Simulation summary

1. cobalt aluminide in Pm3̄m, S interstitial migration: RPBE + harmonic transition-state theory on rescaled r²SCAN geometries and vibrations (remark: not checked against measurements; run without spin, though r2SCAN would give the crystal moments; the small cell strains the interstitial, raising its energy; the small cell strains the saddle, raising its energy; most of the impurity would be trapped at vacancies, so a measured diffusivity would be lower) log10 of the diffusion coefficient in m²/s at 100 °C -14.1, log10 of the diffusion coefficient in m²/s at 400 °C -10.9, log10 of the diffusion coefficient in m²/s at 800 °C -9.4, activation energy for diffusion from the Arrhenius slope at 400 °C 0.54 eV, log10 D_0 (D_0 in m²/s, T = 400 °C) -6.9
2. AlOs in Pm3̄m, N interstitial migration: PBEsol + harmonic transition-state theory on rescaled r²SCAN geometries and vibrations (remark: not checked against measurements) log10 of the diffusion coefficient in m²/s at 100 °C -28.9, log10 of the diffusion coefficient in m²/s at 400 °C -18.7, log10 of the diffusion coefficient in m²/s at 800 °C -13.9, activation energy for diffusion from the Arrhenius slope at 400 °C 1.70 eV, log10 D_0 (D_0 in m²/s, T = 400 °C) -5.9